Crystal	Case	Functional	Remark	Result
vacuum-separated HfO2 (101) slab containing 6 cation planes and constructed from the tetragonal structure (space group P42/nmc)	indexed on a 3.6 × 3.6 × 5.2 Å cell, bare, doped with 1 N for O and 1 F for O per 45 Å² cell, dopants in the outermost cation layer	r2SCAN+rVV10	not checked against measurements; the doped film is only metastable	mean number of cations bound to N 4; average N–ligand distance in the first coordination shell 2.080 angstrom; average atoms-in-molecules (AIM) charge on nitrogen -1.64 e; mean number of cations bound to F 2; average F–ligand distance in the first coordination shell 2.350 angstrom; average atoms-in-molecules (AIM) charge on fluorine -0.81 e
a free-standing (001) film of 6 cation layers cut from polar orthorhombic (Pca21) ZrO2	polar axis c, 1×2 cell, with 2 × (OH⁻ added on the positive face and H⁺ added on the negative face), doped with 2 N for O and 1 O vacancy per 53 Å² cell, dopants in the middle layers	r2SCAN+rVV10	not checked against measurements; the doped film is only metastable	mean number of cations bound to N 4; average N–ligand distance in the first coordination shell 2.180 angstrom; average atoms-in-molecules (AIM) charge on nitrogen -1.65 e; min. N–N pair distance 2.90 angstrom; distance from the O vacancy to the nearest N atom 4.20 angstrom; change in bond vectors far from the dopant atoms (mean) 0.13 angstrom
a free-standing (-111) film of 6 cation layers cut from monoclinic (P21/c) Hf0.5Zr0.5O2	Hf and Zr in alternate planes, bare, doped with 2 N for O and 1 O vacancy per 44 Å² cell, dopants in the second cation layer	r2SCAN+rVV10	not checked against measurements; includes a move of the O vacancy to the surface	mean number of cations bound to N 4; average N–ligand distance in the first coordination shell 2.170 angstrom; average atoms-in-molecules (AIM) charge on nitrogen -1.71 e; min. N–N pair distance 3.34 angstrom; distance from the O vacancy to the nearest N atom 2.95 angstrom; change in bond vectors far from the dopant atoms (mean) 0.05 angstrom